DFT results

[r²SCAN] tetragonal CaIrBN in P4/nmm, No. 129: elastic constant C11 = 257 GPa, elastic constant C12 = 165 GPa, elastic constant C13 = 89.7 GPa, elastic constant C33 = 303 GPa, elastic constant C44 = 68.9 GPa, elastic constant C66 = 96.3 GPa
[r²SCAN] tetragonal Co3NiRh4 in I4/mmm, No. 139: relative change in magnetic moment per unit volumetric strain, (dM/M)/(dV/V) = 0.57, B = 222 GPa
[r2SCAN+rVV10] triclinic C28H22Cl2N2 in P-1, No. 2: Cl quadrupolar coupling constant CQ (absolute value) = 6.08 MHz, highest zero-field quadrupole resonance frequency of the Cl nuclei = 3.05 MHz
[r²SCAN] monoclinic La6ON5 in C2/m, No. 12: Bader volume averaged over La sites = 20.2 Å³, Bader volume averaged over O sites = 15.0 Å³, Bader volume averaged over N sites = 16.9 Å³
[r²SCAN] orthorhombic Sr2CuIn in Amm2, No. 38: imaginary part of the interband dielectric function at 0.5 eV = 41, imaginary part of the interband dielectric function at 0.75 eV = 33, imaginary part of the interband dielectric function at 1 eV = 18, imaginary part of the interband dielectric function at 1.25 eV = 16, imaginary part of the interband dielectric function at 1.5 eV = 18, imaginary part of the interband dielectric function at 2 eV = 6.7
[r²SCAN] orthorhombic Ag5BS4 in Pmmn, No. 59: nearest-neighbour B–S distance = 1.93 Å, nearest-neighbour Ag–S distance = 2.47 Å
[HSE06] tetragonal ZnO in I4/m, No. 87: calculated VBM–CBM gap = 2.81 eV; vs expt.: ZnO (P63mc): band gap 3.2 eV (300 K)
[r²SCAN] tetragonal La2RhCu3Sb4 in P-4m2, No. 115: mean net atomic charge of La from Bader analysis = 1.56 e, mean net atomic charge of Rh from Bader analysis = -0.86 e, mean net atomic charge of Cu from Bader analysis = -0.18 e, mean net atomic charge of Sb from Bader analysis = -0.43 e
[r2SCAN+rVV10] orthorhombic Rb3InI4 in Cmmm, No. 65: m*h,∥c = 3.6 mₑ, hole effective mass along b = 4.0 mₑ, mh* along a = 5.4 mₑ
[r2SCAN+rVV10] monoclinic PuSn2F8 in C2/m, No. 12: volume = 16.1 A^3/atom
[r²SCAN] SrRh2O4 in Pnma: Pugh ratio (K/G) = 2.20, longitudinal sound velocity = 6.45 km s⁻¹, sound velocity vT (shear mode) = 3.43 km s⁻¹, average sound velocity = 3.84 km s⁻¹, Debye temperature (ΘD) = 506 K, amorphous limit of the lattice thermal conductivity = 1.5 W/mK
[r²SCAN] orthorhombic Y2Ir2Cu in Immm, No. 71: spectral position of the reflectivity minimum = 570 nm, minimum reflectance of the dip = 45 %
[r2SCAN+rVV10] monoclinic BaCuNpSe3 in P21/m, No. 11: magnetic moment = 0.67 Bohr magnetons per atom
[r²SCAN] orthorhombic NbNi2B2 in Cmc21, No. 36: D(EF) = 0.51 per eV per atom
[r2SCAN+rVV10] monoclinic SrCe3S6 in P21/m, No. 11: intraband plasma frequency = 0.22 eV, Fermi velocity vF (rms) = 0.19 ×10⁵ m/s, λ × ρ0 = 226 ×10⁻¹⁶ Ω m², minimum plasma energy ħω_p = 0.04 eV, maximum Drude plasma frequency = 0.37 eV, resistivity scaling figure of merit ρλ for the best axis = 78.5 ×10⁻¹⁶ Ω m²
[r²SCAN] Au2ZnGa2 in P-3m1: resistivity–mean free path product along the worst axis = 14.4 ×10⁻¹⁶ Ω m²
[r2SCAN+U+rVV10] TlMn3Br8 in R-3m: mean net atomic charge of Tl from Bader analysis = 0.86 e, mean net atomic charge of Mn from Bader analysis = 1.35 e, mean net atomic charge of Br from Bader analysis = -0.62 e
[r²SCAN] monoclinic CsCOF3 in P21/c, No. 14: elastic constant C46 = 0.0 GPa
[r²SCAN] tetragonal Rh2IrCu in P4/mmm, No. 123: D(EF) = 0.77 per eV per atom
[r²SCAN] orthorhombic La3Pt4P4 in Immm, No. 71: unscreened Drude plasma frequency ħω_p = 2.73 eV, lowest bare plasma energy over all polarisations = 1.68 eV, first (lowest) plasmon energy = 13.57 eV, solar-weighted absorptance of an optically thick sample = 54 %, daylight transmission at 10 nm thickness = 34 %, spectral width of the indefinite-permittivity range = 0.00 eV
[r²SCAN] KBa2Bi2O7 in I4mm: imaginary part of the interband dielectric function at 3 eV = 1.8, imaginary part of the interband dielectric function at 5 eV = 2.7
[r2SCAN+U] cubic SrNi3Rh4O12 in Im-3, No. 204: EFG tensor eigenvalue Vzz for Sr = 0.00 ×10²¹ V/m², EFG tensor eigenvalue Vzz for Ni = 19.3 ×10²¹ V/m², asymmetry parameter of the electric field gradient at Ni = 0.14, Ni quadrupolar coupling constant CQ (absolute value) = 75.5 MHz, highest zero-field quadrupole resonance frequency of the Ni nuclei = 37.9 MHz, EFG tensor eigenvalue Vzz for Rh = 3.73 ×10²¹ V/m²
[r2SCAN+U+rVV10] monoclinic Cs2VBr4F2 in C2/m, No. 12: F 2p orbital occupancy per atom = 5.5, normalized first moment of the occupied F 2p projected density of states about the VBM = -4.50 eV
[r²SCAN] monoclinic YbZnF4 in P21/c, No. 14: volume = 12.6 A^3/atom